Calculated properties

MGGAC gives the (111) face of Ag2 B1 Pd6 in Fm-3m, cubic (18.5 Å thin film) an electron work function of 4.93 eV. HSE06 gives the (110) face of Fe1 Pd1 Rh1 Zn1 in F-43m, cubic (6.3 Å thin film) a net spin moment of 1.08 μB/atom. HSE06 gives a (110) thin film of Cu1 Mg1 Pd2 (~11 Å thick, outermost Cu replaced by Au) a theoretical band gap of 0.00 eV. PBEsol gives Be3ZnO4 in I-42m an average volume per atom of 7.9 Å3/atom. LDA predicts that a nanosheet of Hf2 S10 Sn1 Zr2 in C2/m, monoclinic (1L) has an E<sub>vac</sub> − E<sub>VBM</sub> of 6.55 eV. PBEsol0 predicts that neutral v<sub>C</sub> (site 3 of 4) in M-carbon (C) (32-atom simulation cell) has a net spin magnetisation per cell of 2 μ_B and a maximum site-projected spin moment of 0.447 μ_B. HSE06 gives the (100) face of Se1 Te4 Zn5 in I-4m2, tetragonal (4.2 Å thin film) a surface energy of 0.22 J/m^2. r²SCAN+D3(BJ) predicts that a nanosheet of Pt2 S3 Se1 in C2/m, monoclinic (2-layer) has an E<sub>vac</sub> − E<sub>VBM</sub> of 5.95 eV. PBEsol gives neutral Ga<sub>As</sub> (site 3 of 3) in As5 Ga6 P1 in P-4m2, tetragonal (24 atoms per supercell, pure elements as reference) a formation enthalpy of 1.92 eV. PBEsol+SOC predicts that C1b MnRhSb has a net spin moment of 1.12 μB/atom. Experiment gives it a saturation moment per atom of 1.21 μB (C1_b half-Heusler). PET-MAD-S 1.6 (machine-learned potential) predicts that Mo2 Nb1 Si4 V3 in Amm2, orthorhombic has a bulk modulus K of 178 GPa. r2SCAN predicts that neutral v<sub>Zn</sub> (site 3 of 4) in Hg1 Mg1 S6 Zn4 in P3m1, trigonal (36 atoms per supercell, pure elements as reference) has a formation enthalpy of 4.55 eV. rev-vdW-DF2 predicts that As2 Bi1 Sb1 Se2 in C2/m, monoclinic has an average volume per atom of 27.4 Å3/atom. PBEsol gives Nb1 Se4 Ti1 in C2/m, monoclinic an average volume per atom of 23.5 Å3/atom. r2SCAN gives a neutral Te vacancy in Sc4C2SbTe in P-6m2 (32-atom cell) an average DOS within approximately ±0.4 eV of the Fermi level of 0.384 states/eV per atom. PBEsol+DMFT predicts that neutral v<sub>Mn</sub> in C2 La1 Mn1 Ru1 in I-4m2, tetragonal (25-atom simulation cell) has a largest paramagnetic-state d-shell local moment at long times of 0.446 μ_B and a highest instantaneous on-site magnetic moment of the d electrons of 1.966 μ_B. r²SCAN+D3(BJ)-ATM gives N<sub>O</sub> in Cs3 Ir1 O4 in I4/mmm, tetragonal (1 out of 16) a net spin magnetisation per cell of 7 μ_B and a maximum site-projected spin moment of 0.784 μ_B. r2SCAN gives As<sub>Fe</sub> in L12 FePd<sub>3</sub> (1 out of 8) an average DOS within approximately ±0.4 eV of the Fermi level of 0.721 states/eV per atom, a spin polarization near E<sub>F</sub> of -42.07 %, a net spin magnetisation per cell of 31.44 μ_B and a maximum site-projected spin moment of 3.608 μ_B. optB88-vdW gives Pd6ZnBi in P4/mmm an average DOS within approximately ±0.4 eV of the Fermi level of 0.670 states/eV per atom. r2SCAN predicts that K<sub>Ba</sub> in Ba1 C1 F2 Mn1 O3 in P6<sub>3</sub>/m, hexagonal (1 out of 6) has a substitution energy of 3.50 eV. r2SCAN gives NbMo2Pt2Si6 in Cm an average volume per atom of 14.4 Å3/atom. r2SCAN gives Au substituting for Pd in CaPd4Ge2 in P42/mnm (1 in 16) a substitution energy of 0.58 eV. HSE03 predicts that the (110) face of Ag1 Cu3 in P4/mmm, tetragonal (9.5 Å thin film) has an average DOS within approximately ±0.2 eV of the Fermi level of 0.214 states/eV per atom. r²SCAN+D3(BJ) predicts that rhombohedral perovskite BiAlO<sub>3</sub> has a theoretical maximum gap around the Fermi energy of 3.425 eV and a theoretical energy gap between occupied and unoccupied states of 3.425 eV. HSE06 predicts that a (110) thin film of Ag6 Au1 Zn2 (ca. 11 Å thick, in the ordered crystal's own setting) has an average DOS within approximately ±0.2 eV of the Fermi level of 0.191 states/eV per atom. HSE06+D3 predicts that Hf3 Pt2 Se10 in C2/m, monoclinic has an average volume per atom of 24.4 Å3/atom. r2SCAN predicts that a (100) thin film of Pt5 Ti1 (ca. 10 Å thick) has an electron work function of 5.17 eV. LDA+U+SOC predicts that the (001) surface of HoB12 in Fm-3m (7.4 Å film) has a theoretical band gap of 0.00 eV. Experimentally, bulk HoB12 (Fm-3m) has a band gap of 0 eV (metallic, no gap). PBEsol predicts that Co2Ge in Pnma has a formation enthalpy of -0.21 eV per atom. PBEsol+DMFT gives Al<sub>Fe</sub> in Fe1 N1 Ni2 Pd1 in P4/mmm, tetragonal (1 out of 6) a largest paramagnetic-state d-shell local moment at long times of 2.588 μ_B and a highest instantaneous on-site magnetic moment of the d electrons of 2.804 μ_B. HSE12s gives the (010) face of Al4 As3 In1 Sb2 in Imm2, orthorhombic (4.2 Å thin film) an E<sub>vac</sub> − E<sub>VBM</sub> of 5.49 eV. HSE06 gives Te<sub>Sb</sub> in Al1 Ga2 P1 Sb2 in Cm, monoclinic (1 out of 10) a theoretical maximum gap around the Fermi energy of 1.262 eV and a theoretical energy gap between occupied and unoccupied states of 0.000 eV.